Calculated properties

formula & symmetry & case & method & density of states within about 0.4 eV of the Fermi level [states/eV per atom] \\
\hline
Nb$_{6}$TaHf & Amm2 & Mn$_\text{Ta}$ defect, with 25% manganese & HISS & 0.903 \\
Ti$_{3}$S$_{4}$Se$_{2}$ & P3m1 & As$_\text{Se}$ defect (site 2 of 2), 1 of 8 replaced & r2SCAN+D3(BJ) & 0.240 \\